[DFT-r2SCAN] Fe3Co2 (R-3m, No. 166): relative change in magnetic moment per unit volumetric strain, (dM/M)/(dV/V) = 0.42, K = 195 GPa